Relaxed structures from a DFT study of these cases:
- bulk polar (Pca21) Hf0.5Zr0.5O2; ordered alloy, stress-free
- bulk fcc Au; stress-free
- a shorted capacitor of polar (Pca21) Hf0.5Zr0.5O2 (001) between Au(110) electrodes; 8 cation planes thick, ordered alloy, fcc Au strained to fit the film, abrupt single-domain model

They can include metastable forms, forms that only their symmetry keeps from distorting, and reference structures, such as a clean host or a free molecule. Many lattices were held, and may come from another functional. Learned potentials proposed many of the starting structures, and made any amorphous part.

A periodic stack of film and electrode (36 Au, 24 Hf, 96 O and 24 Zr atoms), relaxed in r2SCAN+rVV10 with its third lattice vector free:
180
Lattice="5.2453 0 0 0.0046 15.1053 0 1.8161 -3.4244 29.5444" pbc="T T T"
O 2.986 0.781 0.629
O 0.358 1.197 0.639
O 1.346 6.191 0.722
O 4.092 10.949 0.771
O 1.569 3.46 0.989
O 4.229 3.703 1.047
O 4.285 8.257 1.049
O 1.655 8.832 1.05
O 4.254 13.656 0.975
O 1.626 13.355 1.057
Hf 5.362 2.343 2.307
Zr 2.755 4.613 2.302
Hf 5.378 12.466 2.29
Zr 2.746 14.758 2.302
Hf 0.408 7.354 2.386
Zr 3.044 9.724 2.411
O 4.624 5.718 2.936
O 1.97 11.363 2.893
O 4.43 0.711 3.134
O 1.796 1.298 3.102
O 2.058 6.343 3.155
O 4.672 10.765 3.212
O 1.223 3.719 3.531
O 3.862 13.359 3.514
O 1.187 13.743 3.548
O 3.831 3.337 3.55
O 4.032 8.327 3.625
O 1.382 8.743 3.625
Hf 5.093 -0.346 4.836
Zr 2.477 2.277 4.842
Hf 5.132 4.692 4.833
Zr 2.515 12.351 4.83
Zr 2.568 7.366 4.927
Hf 5.193 9.676 4.926
O 3.386 10.653 5.55
O 3.348 0.605 5.58
O 0.723 1.306 5.599
O 3.41 5.641 5.554
O 0.759 6.367 5.571
O 0.792 11.382 5.582
O 4.1 3.294 6.087
O 1.445 3.689 6.079
O 4.092 13.346 6.074
O 1.459 13.746 6.083
O 4.112 8.323 6.165
O 1.468 8.718 6.165
Zr 2.835 -0.375 7.39
Hf 5.462 2.325 7.382
Zr 2.857 4.653 7.38
Hf 5.494 7.348 7.424
Zr 2.871 9.713 7.433
Hf 5.486 12.404 7.372
O 4.613 0.619 8.082
O 1.985 1.354 8.057
O 4.632 5.642 8.085
O 2.019 6.389 8.055
O 4.651 10.683 8.075
O 2.006 11.436 8.058
O 3.921 3.286 8.639
O 1.28 3.699 8.638
O 3.929 13.352 8.632
O 1.279 13.769 8.637
O 3.944 8.319 8.678
O 1.297 8.73 8.681
Hf 5.125 -0.385 9.902
Zr 2.507 2.31 9.908
Hf 5.134 4.651 9.912
Zr 2.521 7.351 9.94
Hf 5.139 9.683 9.936
Zr 2.516 12.377 9.919
O 3.348 0.568 10.548
O 3.347 10.625 10.542
O 0.725 1.339 10.578
O 3.356 5.6 10.559
O 0.728 6.377 10.578
O 0.724 11.421 10.566
O 4.076 3.268 11.178
O 1.433 3.695 11.179
O 4.076 8.301 11.205
O 1.433 8.731 11.206
O 4.081 13.34 11.173
O 1.43 13.77 11.17
Zr 2.854 -0.367 12.419
Hf 5.489 2.314 12.416
Zr 2.866 4.671 12.435
Hf 5.492 7.346 12.442
Hf 5.493 12.377 12.421
Zr 2.87 9.703 12.46
O 4.674 0.555 13.019
O 2.041 1.405 13.03
O 4.688 5.568 13.023
O 2.055 6.442 13.022
O 4.703 10.593 12.99
O 2.069 11.5 12.975
O 1.317 -1.314 13.706
O 3.958 3.243 13.727
O 1.312 3.711 13.724
O 3.972 8.269 13.742
O 1.317 8.743 13.739
O 3.955 13.328 13.706
Hf 5.112 -0.389 14.892
Zr 2.488 2.335 14.947
Hf 5.112 4.628 14.919
Hf 5.114 9.683 14.929
Zr 2.494 12.395 14.93
Zr 2.494 7.361 14.963
O 3.212 10.494 15.235
O 3.245 5.485 15.33
O 5.82 11.576 15.261
O 3.26 0.495 15.361
O 5.848 1.457 15.393
O 5.838 6.485 15.358
O 4.01 -1.765 16.252
O 1.339 -1.226 16.26
O 3.996 3.241 16.306
O 1.34 3.766 16.301
O 3.999 8.264 16.298
O 1.348 8.812 16.282
Hf 5.504 12.291 17.221
Zr 2.885 -0.246 17.329
Hf 5.474 2.185 17.31
Zr 2.864 4.805 17.309
Hf 5.498 7.227 17.284
Zr 2.877 9.86 17.267
O 2.175 11.687 17.348
O 4.765 10.48 17.445
O 2.148 6.632 17.481
O 2.127 1.574 17.587
O 4.726 0.425 17.699
O 4.744 5.453 17.654
Au 4.158 -2.017 19.695
Au 2.273 8.494 19.744
Au 1.574 -1.39 19.76
Au 4.273 3.134 19.931
Au 1.615 4.002 19.874
Au 1.958 1.331 20.049
Au 4.907 8.352 19.953
Au 6.244 10.972 19.981
Au 3.642 5.859 20.125
Au 4.561 0.495 20.863
Au 3.653 10.672 20.977
Au 6.273 6.283 21.26
Au 5.595 -2.439 22.13
Au 5.881 2.544 22.278
Au 2.107 -0.1 22.353
Au 3.252 7.603 22.353
Au 1.461 9.827 22.512
Au 4.264 4.857 22.634
Au 3.008 12.389 23.1
Au 4.756 -0.155 23.511
Au 3.23 2.293 23.502
Au 1.694 4.755 23.651
Au 5.726 7.447 23.714
Au 4.181 9.895 23.657
Au 6.021 11.695 24.754
Au 2.416 -0.858 25.054
Au 6.233 1.596 25.145
Au 3.281 6.608 25.057
Au 4.735 3.941 25.269
Au 2.013 9.123 25.342
Au 3.405 11.583 25.836
Au 5.11 -1.028 25.972
Au 3.671 1.438 26.21
Au 5.923 6.389 26.167
Au 4.641 8.905 26.216
Au 2.143 3.854 26.282
O 2.741 -3.011 27.863
O 5.379 -1.867 27.902
O 2.787 0.249 27.981
O 5.393 10.069 27.991
O 2.966 4.707 28.127
O 5.605 5.644 28.172
O 5.705 2.508 28.844
Zr 3.646 -1.466 28.921
O 3.121 7.723 28.855
Hf 6.298 11.709 28.931
Zr 4.608 4.141 29.174
Hf 2.008 6.131 29.253
Hf 1.992 1.353 29.419
Zr 4.646 8.883 29.417
